According to PBE0-D3(BJ)//ωB97X-D3(BJ), the gas-phase reaction Si(OCH3)3(CH2CH2CH3) + SiH(OSiH3)3 → SiH(OCH3)2(CH2CH2CH3) + Si(OCH3)(OSiH3)3 (second reactant: a molecular model of a hydride; surface modeled: silica) (remark: not checked against measurements) has an enthalpy of the singlet transition state relative to the separated reactants at 298 K of 68.3 kJ mol⁻¹.
At the PW6B95-D3(BJ)//ωB97X-D3(BJ) level, the gas-phase reaction Ti(N(CH3)2)4 + cyclo[NHSiH2NHSiH2] → Ti(cyclo[NSiH2NHSiH2])(N(CH3)2)3 + HN(CH3)2 (second reactant: a molecular model of a silazane ring of two Si; surface modeled: silicon nitride) (remark: not checked against measurements; a structure keeps a stray imaginary mode) shows an enthalpy of the singlet transition state relative to the separated reactants at 298 K of 29.0 kJ mol⁻¹.
According to ωB97M-V//PBE0-D3(BJ), the gas-phase reaction VI4 + H2O → VI3(OH) + HI (remark: not checked against measurements; the barrier from the reactants' complex may be much higher) has an apparent enthalpy barrier of the single step at 298 K, relative to infinitely separated reactants of 44.5 kJ mol⁻¹, a one-step free-energy barrier at T = 298 K and p = 1 bar, measured from the isolated reactants of 82 kJ mol⁻¹, a one-step free-energy barrier at T = 500 K and p = 1 bar, measured from the isolated reactants of 109 kJ mol⁻¹ and a one-step free-energy barrier at T = 700 K and p = 1 bar, measured from the isolated reactants of 136 kJ mol⁻¹.
According to ωB97M(2)//PBE0-D3(BJ), the gas-phase reaction Hf(NiPr2)4 → Hf(NHiPr)(NiPr2)3 + propene (remark: not checked against measurements) has an enthalpy of activation at 298 K (one step) of 274.7 kJ mol⁻¹.